Computed values

According to SevenNet-0 (machine-learned potential), CdZn₆S₇ (R3m, No. 160) has a V/N of 21.0 Å³ per atom.

At the HSE06 level, ordered Sc₀.₂Ga₀.₄Al₀.₄N (R3m, No. 160) ((0001)-plane biaxial strain: +1%, cell clamped out of plane) shows a lowest zone-center optical phonon frequency (negative if imaginary) of 71.42 cm⁻¹.